Calculated properties

r2SCAN predicts that Li6UTi2N6 [P-31m, no. 162] has a Fermi-level density of states g(EF) in the presence of SOC of 0.20 per eV per atom.